DFT results

Compound, Functional, Remark, Result
HfNBr/SnSb2Te4 vdW heterojunction, r²SCAN+rVV10 with HSE06 band edges, this method failed a lab check: barrier for holes, valence-band edge of SnSb2Te4 above that of HfNBr 2.01 eV
P63/mmc Hf(0001) on P-4m2 Si3Ge(112) [diamond structure (110)], r²SCAN+rVV10, this method failed a lab check: work of separation, work of separation W_sep 3.63 J m-2
"tetragonal CuAl2(101) deposited on tetragonal Ti5Te4(110), coincidence cell 2", r²SCAN+rVV10, -, work of separation W_sep 0.910 J m-2; shortest interfacial contact distance 2.54 angstrom; work function difference (CuAl2 minus Ti5Te4) 0.844 eV
orthorhombic RuGa2(001) deposited on cubic Mg2Sn(111), r²SCAN+rVV10, -, work of separation W_sep 1.70 J m-2; shortest interfacial contact distance 2.66 angstrom; dipole potential step across the interface 1.32 eV
"β-Li3Sb(110) deposited on cubic BaSnO3(110), coincidence cell 2", r²SCAN+rVV10, -, work of separation W_sep 1.54 J m-2; shortest interfacial contact distance 1.84 angstrom; dipole potential step across the interface 0.150 eV
orthorhombic TiGe2(111) deposited on tetragonal ZnCN2(110), r²SCAN+rVV10, this method failed a lab check: work of separation, work of separation W_sep 0.529 J m-2
triclinic HfZrO4(101) [baddeleyite (-101)]/cubic KZnF3(110) heterojunction, r²SCAN+rVV10 with HSE06 band edges, -, valence-band edge of HfZrO4 above that of KZnF3 1.01 eV; conduction-band edge of HfZrO4 above that of KZnF3 0.00267 eV
tetragonal NiF2(100) covered by cubic LaSe(100), r²SCAN+rVV10 with HSE06 band edges, this method failed a lab check: a barrier's change between two metals on one substrate, n-SBH 2.22 eV; p-SBH 3.77 eV
cubic CoSi2(110) deposited on tetragonal AgAlSe2(101), r²SCAN+rVV10, this method failed a lab check: work of separation, work of separation W_sep 1.25 J m-2
Rh/GaP(110) interface, DFT (r2SCAN), -, interfacial energy σ -0.725 J m-2
orthorhombic Sr2Nb2O7(010) deposited on cubic TiCoSb(110), r²SCAN+rVV10, -, work of separation W_sep 1.20 J m-2; shortest interfacial contact distance 1.93 angstrom; dipole potential step across the interface -0.665 eV
orthorhombic HfSi(001) deposited on monoclinic Zn3Mo2O9(001), r²SCAN+rVV10, this method failed a lab check: work of separation, work of separation W_sep 1.64 J m-2
MAX-phase V2GaC(0001) deposited on orthorhombic GeAsSe(001), r²SCAN+rVV10, this method failed a lab check: work of separation, work of separation W_sep 2.34 J m-2
Ga2O3(01−12) (corundum type)–Co(0001) interface, r²SCAN+rVV10, -, interfacial separation 1.88 angstrom
orthorhombic Si2CN4(100)/trigonal GaAsO4(01-12) heterojunction, r²SCAN+rVV10 with HSE06 band edges, -, valence-band edge of Si2CN4 above that of GaAsO4 1.81 eV; conduction-band edge of Si2CN4 above that of GaAsO4 2.27 eV
In0.125Ga0.875As/In0.6875Al0.3125P on In0.6875Al0.3125P(001), HSE06+SOC, -, conduction-band edge of In0.6875Al0.3125P above that of In0.125Ga0.875As 0.514 eV; valence-band edge of In0.125Ga0.875As above that of In0.6875Al0.3125P 0.641 eV; calculated band gap Eg of In0.125Ga0.875As 0.946 eV; calculated band gap Eg of In0.6875Al0.3125P 2.10 eV
monolayer Bi2Se3 on NiTe2, r²SCAN+rVV10, -, unrelaxed work of adhesion 0.286 J m-2; interfacial spacing 3.33 angstrom; WF of the contact 4.63 eV; vacuum level change (sheet-covered minus bare surface) 0.168 eV
Ta-terminated TaN(10−11) (tungsten carbide type)–Cu(001) interface, r²SCAN+rVV10, -, "work of separation W_sep 3.65 J m-2; effective work of adhesion min(W_sep, 2γ_metal) 3.65 J m-2; angle of contact 36.4 deg; interfacial separation 2.23 angstrom"
I4122 CdAs2(110) on P3221 SiO2(10-10), r²SCAN+rVV10, -, shortest interfacial contact distance 1.80 angstrom
NbTa on amorphous HfO2, DFT (r2SCAN), a learned potential made the glass, vacuum work function of the electrode cleaved from the insulator 3.77 eV; unrelaxed W_sep 3.36 J m-2
W/InP(001) interface, r²SCAN with HSE06 band edges, this method failed a lab check: a barrier's change between two contacts on one III–V crystal; this method failed a lab check: a barrier's change between two nitrides or other such compounds on Si or Ge, n-SBH 0.314 eV; p-SBH 1.02 eV
zinc-blende BN(110)/orthorhombic MoO3(100) heterojunction, r²SCAN+rVV10 with HSE06 band edges, -, valence-band edge of BN above that of MoO3 1.93 eV; conduction-band edge of BN above that of MoO3 4.52 eV
orthorhombic BiInO3(110)/tetragonal Sr2ZnN2(001) heterojunction, r²SCAN+rVV10 with HSE06 band edges, -, valence-band edge of BiInO3 above that of Sr2ZnN2 -1.95 eV; conduction-band edge of BiInO3 above that of Sr2ZnN2 0.269 eV
I41/amd Mo2N(001) on Fm-3m YSb(100), r²SCAN+rVV10, -, work of separation W_sep 2.77 J m-2; shortest interfacial contact distance 2.32 angstrom; work function difference (Mo2N minus YSb) -0.406 eV